At the PBE-D4 level, SiO2 in the laumontite (LAU) framework at 3 bar and 220 K (Kr alone) shows a diffusion barrier of 6.97 RT and a log₁₀ of Henry's constant K_H in mmol/(g·bar) of 3.18.